Simulation summary

| Formula | Case | Theory | Remark | Result |
|---|---|---|---|---|
| isolated system of one neutral bromine atom and one neutral yttrium atom | collision: head-on, energy: CM frame, electronic state: lowest found | scalar-relativistic LDA | not checked against measurements | distance of closest approach at 1 eV 1.849 Å; distance of closest approach at 3 eV 1.789 Å; distance of closest approach at 10 eV 1.648 Å; distance of closest approach at 30 eV 1.438 Å; distance of closest approach at 100 eV 1.143 Å; distance of closest approach at 300 eV 0.872 Å |
| isolated system of one neutral scandium atom and one neutral osmium atom | collision: head-on, energy: CM frame, electronic state: lowest found | scalar-relativistic MP2 | not checked against measurements; lacks spin-orbit coupling, which matters here | distance of closest approach at 100 eV 1.046 Å |
| isolated system of one neutral platinum atom and one neutral lead atom | collision: head-on, energy: CM frame, electronic state: lowest found | scalar-relativistic ωB97M-V | not checked against measurements; lacks spin-orbit coupling, which matters here | distance of closest approach at 1 eV 1.963 Å; distance of closest approach at 3 eV 1.900 Å; distance of closest approach at 10 eV 1.764 Å; distance of closest approach at 30 eV 1.573 Å; distance of closest approach at 100 eV 1.310 Å |
| isolated system of one neutral oxygen atom and one neutral vanadium atom | collision: head-on, energy: CM frame, electronic state: lowest found | scalar-relativistic PBE0 | not checked against measurements | distance of closest approach at 1 eV 1.188 Å; distance of closest approach at 3 eV 1.153 Å; distance of closest approach at 10 eV 1.062 Å; distance of closest approach at 30 eV 0.917 Å; distance of closest approach at 100 eV 0.725 Å; distance of closest approach at 300 eV 0.554 Å |
| isolated system of one neutral yttrium atom and one neutral barium atom | collision: head-on, energy: CM frame, electronic state: lowest found | scalar-relativistic PBE0 | not checked against measurements | distance of closest approach at 1000 eV 0.706 Å; distance of closest approach at 3000 eV 0.503 Å |
| isolated system of one neutral chromium atom and one neutral rubidium atom | collision: head-on, energy: CM frame, electronic state: lowest found | scalar-relativistic PBE0 | not checked against measurements | distance of closest approach at 1 eV 2.277 Å; distance of closest approach at 3 eV 1.977 Å; distance of closest approach at 10 eV 1.638 Å; distance of closest approach at 30 eV 1.346 Å; distance of closest approach at 100 eV 1.049 Å; distance of closest approach at 300 eV 0.808 Å |
| isolated system of one neutral iron atom and one neutral niobium atom | collision: head-on, energy: CM frame, electronic state: lowest found | scalar-relativistic Hartree-Fock | not checked against measurements | distance of closest approach at 10 eV 1.567 Å; distance of closest approach at 30 eV 1.265 Å; distance of closest approach at 100 eV 1.003 Å; distance of closest approach at 300 eV 0.797 Å; distance of closest approach at 1000 eV 0.595 Å; distance of closest approach at 3000 eV 0.4135 Å |
| an isolated pair of neutral Mg and Sb atoms | lowest electronic state found, head-on collision, by centre-of-mass energy | scalar-relativistic CCSD(T) | not checked against measurements; less sure, as one determinant describes the pair poorly; the basis may hold a barely bound electron too tightly | distance of closest approach at 3000 eV 0.355 Å |
| an isolated pair of neutral F and Nb atoms | lowest electronic state found, head-on collision, by centre-of-mass energy | scalar-relativistic CCSD(T) | not checked against measurements | distance of closest approach at 1 eV 1.375 Å; distance of closest approach at 3 eV 1.334 Å; distance of closest approach at 10 eV 1.231 Å; distance of closest approach at 30 eV 1.071 Å; distance of closest approach at 100 eV 0.852 Å; distance of closest approach at 300 eV 0.659 Å |
| an isolated pair of neutral Tl and Bi atoms | lowest electronic state found, head-on collision, by centre-of-mass energy | scalar-relativistic LDA | not checked against measurements | distance of closest approach at 300 eV 1.083 Å; distance of closest approach at 1000 eV 0.823 Å; distance of closest approach at 3000 eV 0.613 Å |
| isolated system of one neutral sodium atom and one neutral platinum atom | collision: head-on, energy: CM frame, electronic state: lowest found | scalar-relativistic CCSD(T) | not checked against measurements | distance of closest approach at 1000 eV 0.539 Å |
| an isolated pair of neutral Cr and Zr atoms | lowest electronic state found, head-on collision, by centre-of-mass energy | scalar-relativistic CCSD(T) | not checked against measurements | distance of closest approach at 10 eV 1.405 Å; distance of closest approach at 30 eV 1.227 Å; distance of closest approach at 100 eV 1.002 Å; distance of closest approach at 300 eV 0.799 Å; distance of closest approach at 1000 eV 0.582 Å; distance of closest approach at 3000 eV 0.4018 Å |